the Bethe-Salpeter equation (on r2SCAN's bands) gives layered perovskite F4K2Mg (gap: HSE06) a Bethe-Salpeter binding energy Eb of the first singlet exciton of 1.923 eV, an E(first bright exciton) − E(S1) of 0.000 meV, a total oscillator strength per unit volume of the lowest-energy bright exciton of 4.73 per nm³, an oscillator strength f of the lowest-energy bright exciton, maximized over light polarization of 7.1 per nm³ and an exciton singlet–triplet splitting of 247.3 meV. the Bethe-Salpeter equation (on r2SCAN's bands) gives berlinite (AlO4P) a Bethe-Salpeter binding energy Eb of the first singlet exciton of 1.196 eV, an E(first bright exciton) − E(S1) of 1085 meV, an E(first non-dark singlet) − E(S1) of 58 meV, a total oscillator strength per unit volume of the lowest-energy bright exciton of 0.22 per nm³, an oscillator strength f of the lowest-energy bright exciton, maximized over light polarization of 0.7 per nm³ and an exciton singlet–triplet splitting of 197.8 meV. the Bethe-Salpeter equation (on r2SCAN's bands) predicts that vacancy-ordered double perovskite Cl6K2Pd (gap: HSE06) has a Bethe-Salpeter binding energy Eb of the first singlet exciton of 1.002 eV, an E(first bright exciton) − E(S1) of 757 meV, a total oscillator strength per unit volume of the lowest-energy bright exciton of 0.21 per nm³, an oscillator strength f of the lowest-energy bright exciton, maximized over light polarization of 0.2 per nm³ and an exciton singlet–triplet splitting of 311.5 meV. the Bethe-Salpeter equation (on r2SCAN's bands) gives HfMg2O6Ti (space group R3, No. 146) a Bethe-Salpeter binding energy Eb of the first singlet exciton of 1.394 eV, an E(first bright exciton) − E(S1) of 63 meV, a total oscillator strength per unit volume of the lowest-energy bright exciton of 0.28 per nm³, an oscillator strength f of the lowest-energy bright exciton, maximized over light polarization of 0.4 per nm³ and an exciton singlet–triplet splitting of 247.5 meV. the Bethe-Salpeter equation (on r2SCAN's bands) predicts that Ac7Cl25K4 (space group Pm, No. 6) has a Bethe-Salpeter binding energy Eb of the first singlet exciton of 1.479 eV, an E(first non-dark singlet) − E(S1) of 178 meV and an exciton singlet–triplet splitting of 65.0 meV. the Bethe-Salpeter equation (on r2SCAN's bands) predicts that FrTaCl6 (space group P63mc) has a Bethe-Salpeter binding energy Eb of the first singlet exciton of 2.390 eV, an E(first bright exciton) − E(S1) of 659 meV, an E(first non-dark singlet) − E(S1) of 607 meV, a total oscillator strength per unit volume of the lowest-energy bright exciton of 0.21 per nm³, an oscillator strength f of the lowest-energy bright exciton, maximized over light polarization of 0.6 per nm³ and an exciton singlet–triplet splitting of 286.5 meV. the Bethe-Salpeter equation (on r2SCAN's bands) gives Li3NbO4 (space group P-43m, No. 215) a Bethe-Salpeter binding energy Eb of the first singlet exciton of 2.493 eV, an E(first bright exciton) − E(S1) of 154 meV, an E(first non-dark singlet) − E(S1) of 154 meV, a total oscillator strength per unit volume of the lowest-energy bright exciton of 0.28 per nm³, an oscillator strength f of the lowest-energy bright exciton, maximized over light polarization of 0.3 per nm³ and an exciton singlet–triplet splitting of 417.0 meV. the Bethe-Salpeter equation (on r2SCAN's bands) predicts that HgO2Sr (space group R-3m, No. 166) has a Bethe-Salpeter binding energy Eb of the first singlet exciton of 1.225 eV and an exciton singlet–triplet splitting of 440.5 meV. the Bethe-Salpeter equation (on r2SCAN's bands) gives BiCsSe2 (space group C2/c, No. 15) (gap: HSE06) a Bethe-Salpeter binding energy Eb of the first singlet exciton of 0.481 eV, an E(first bright exciton) − E(S1) of 182 meV and an exciton singlet–triplet splitting of 189.6 meV. the Bethe-Salpeter equation (on r2SCAN's bands) gives scheelite F4LiY a Bethe-Salpeter binding energy Eb of the first singlet exciton of 2.575 eV, an E(first bright exciton) − E(S1) of 26 meV, a total oscillator strength per unit volume of the lowest-energy bright exciton of 0.37 per nm³, an oscillator strength f of the lowest-energy bright exciton, maximized over light polarization of 0.6 per nm³ and an exciton singlet–triplet splitting of 145.9 meV. the Bethe-Salpeter equation (on r2SCAN's bands) gives CsGaO2 (space group Fd-3m, No. 227) a Bethe-Salpeter binding energy Eb of the first singlet exciton of 0.483 eV, an E(first bright exciton) − E(S1) of 292 meV, a total oscillator strength per unit volume of the lowest-energy bright exciton of 4.23 per nm³ and an oscillator strength f of the lowest-energy bright exciton, maximized over light polarization of 4.2 per nm³. the Bethe-Salpeter equation (on r2SCAN's bands) gives CaLiN (space group Pnma, No. 62) a Bethe-Salpeter binding energy Eb of the first singlet exciton of 0.167 eV, an E(first non-dark singlet) − E(S1) of 167 meV and an exciton singlet–triplet splitting of 9.2 meV. the Bethe-Salpeter equation (on r2SCAN's bands) gives AlLiS2 (space group I-42d, No. 122) a Bethe-Salpeter binding energy Eb of the first singlet exciton of 0.287 eV and an exciton singlet–triplet splitting of 60.4 meV. the Bethe-Salpeter equation (on r2SCAN's bands) predicts that NaAlSiS4 (space group I-4) has a Bethe-Salpeter binding energy Eb of the first singlet exciton of 1.042 eV, an E(first bright exciton) − E(S1) of 0.000 meV, a total oscillator strength per unit volume of the lowest-energy bright exciton of 0.41 per nm³, an oscillator strength f of the lowest-energy bright exciton, maximized over light polarization of 0.6 per nm³ and an exciton singlet–triplet splitting of 361.8 meV. the Bethe-Salpeter equation (on r2SCAN's bands) predicts that Br5Cs4Tl (space group R-3m, No. 166) (gap: HSE06) has a Bethe-Salpeter binding energy Eb of the first singlet exciton of 1.145 eV, an E(first bright exciton) − E(S1) of 0.000 meV, a total oscillator strength per unit volume of the lowest-energy bright exciton of 6.43 per nm³, an oscillator strength f of the lowest-energy bright exciton, maximized over light polarization of 9.6 per nm³ and an exciton singlet–triplet splitting of 315.5 meV. the Bethe-Salpeter equation (on r2SCAN's bands) gives BeCO3 (space group Pma2, No. 28) (gap: G0W0) a Bethe-Salpeter binding energy Eb of the first singlet exciton of 3.472 eV, an E(first bright exciton) − E(S1) of 1800 meV, a total oscillator strength per unit volume of the lowest-energy bright exciton of 7.38 per nm³, an oscillator strength f of the lowest-energy bright exciton, maximized over light polarization of 22.1 per nm³ and an exciton singlet–triplet splitting of 440.7 meV.